DFT results

| Compound | Space group | Theory | Result |
|---|---|---|---|
| CuAu6Ga | I4/mmm | r2SCAN meta-GGA | occupation n_4p per Ga atom 2.6; DOS-weighted average of E − EF over occupied Ga 4p states -4.57 eV |
| Tl3Cu2Br2Cl5 | I4/mmm, tetragonal | r2SCAN+U+rVV10 | occupation n_6s per Tl atom 1.9; DOS-weighted average of E − EF over occupied Tl 6s states -3.30 eV; occupation n_6p per Tl atom 0.8; occupation n_3d per Cu atom 9.5; DOS-weighted average of E − EF over occupied Cu 3d states -3.31 eV; occupation n_4p per Br atom 5.4 |
| K3CePa3Se8 | R-3m, rhombohedral | r2SCAN+rVV10 | occupation n_3p per K atom 6.0; DOS-weighted average of E − EF over occupied K 3p states -15.16 eV; occupation n_5d per Ce atom 1.8; occupation n_4f per Ce atom 1.2; DOS-weighted average of E − EF over occupied Ce 4f states -0.78 eV; occupation n_6d per Pa atom 2.4 |
| C2H2N4O2 | P21/c | r2SCAN+rVV10 | occupation n_2p per C atom 2.2; band center ε_2p − E_VBM of occupied C states -4.50 eV; occupation n_1s per H atom 0.6; band center ε_1s − E_VBM of occupied H states -6.70 eV; occupation n_2p per O atom 4.4; band center ε_2p − E_VBM of occupied O states -2.78 eV |
| BaRh2Cu3 | Cmcm, orthorhombic | r2SCAN meta-GGA | occupation n_5p per Ba atom 6.0; DOS-weighted average of E − EF over occupied Ba 5p states -13.51 eV; occupation n_4d per Rh atom 8.5; DOS-weighted average of E − EF over occupied Rh 4d states -2.39 eV; occupation n_3d per Cu atom 9.8; DOS-weighted average of E − EF over occupied Cu 3d states -2.75 eV |
| Tl4SeClF | P21/m | r2SCAN+rVV10 | occupation n_6s per Tl atom 1.8; band center ε_6s − E_VBM of occupied Tl states -4.59 eV; occupation n_6p per Tl atom 0.8; band center ε_6p − E_VBM of occupied Tl states -3.39 eV; occupation n_4p per Se atom 4.5; band center ε_4p − E_VBM of occupied Se states -1.60 eV |
| ScP | P63/mmc | r2SCAN meta-GGA | occupation n_3d per Sc atom 1.7; occupation n_3p per P atom 4.1; DOS-weighted average of E − EF over occupied P 3p states -2.57 eV |
| La6ScIn5 | P2/m, monoclinic | r2SCAN meta-GGA | occupation n_5s per In atom 1.2; DOS-weighted average of E − EF over occupied In 5s states -5.32 eV; occupation n_5p per In atom 2.0; DOS-weighted average of E − EF over occupied In 5p states -1.45 eV |
| MoPt2Ge2Si | Pmc21 | r2SCAN meta-GGA | occupation n_4p per Ge atom 2.7; DOS-weighted average of E − EF over occupied Ge 4p states -4.42 eV; occupation n_3p per Si atom 2.7; DOS-weighted average of E − EF over occupied Si 3p states -4.50 eV |
| Ni7GeSb2 | I4/mmm | r2SCAN meta-GGA | occupation n_5s per Sb atom 1.6; DOS-weighted average of E − EF over occupied Sb 5s states -10.49 eV; occupation n_5p per Sb atom 3.6; DOS-weighted average of E − EF over occupied Sb 5p states -4.34 eV |
| Bi2FePd3O8 | P-1 | r2SCAN+U | occupation n_6s per Bi atom 1.8; DOS-weighted average of E − EF over occupied Bi 6s states -9.03 eV; occupation n_6p per Bi atom 1.4; DOS-weighted average of E − EF over occupied Bi 6p states -4.17 eV; occupation n_3d per Fe atom 5.7; DOS-weighted average of E − EF over occupied Fe 3d states -6.35 eV |
| Ca2GaSn2 | C2/m | r2SCAN meta-GGA | occupation n_5p per Sn atom 3.3; DOS-weighted average of E − EF over occupied Sn 5p states -2.50 eV |